DFT results

When La2YLuO6 in P3m1 (+1% uniaxial strain along [0001]) is calculated with HSE06@PBE, the calculated smallest valence-to-conduction band gap at the same k-point is 6.071 eV.
When Ti$_{2}$ZrPb$_{3}$O$_{9}$ in Pmm2 ([100] axis strained uniaxially by +0.75%) is calculated with DFT-PBEsol, the energy relative to the unstrained structure is 0.330 meV atom⁻¹ and the tension-positive uniaxial stress is 1.107 GPa.